First-principles data

r2SCAN+rVV10 run on AlPt2Na (Cmcm) finished: magnetization M = 0.00 Bohr magnetons per atom
r²SCAN run on Fe4Co3Pt (R-3m) finished: G = 76 GPa, E-modulus = 201 GPa
HSE06 run on GaCeO3 (R-3c) (remark: the magnetic order is undecided) finished: magnetization M = 0.00 Bohr magnetons per atom
r²SCAN run on SnB4O7 (P2/c) finished: magnetization M = 0.00 Bohr magnetons per atom
r²SCAN run on LiLa4Te5 (I4), (001) surface finished: non-dissociative H2 adsorption energy with the r2SCAN functional = -0.13 eV
r²SCAN run on Sc6Zr2N7 (Fm-3m) finished: E_form = -2.01 eV atom⁻¹
r²SCAN run on Al2Cd15Mg2Si6O32 (P-1) finished: crystal density = 5.52 g cm⁻³, energy relative to competing phases = 42 meV/atom, cohesion energy = 4.68 eV atom⁻¹
HSE06 run on InCsSb (C2/m) finished: theoretical smallest direct gap = 1.01 eV, theoretical Eg^SOC = 0.66 eV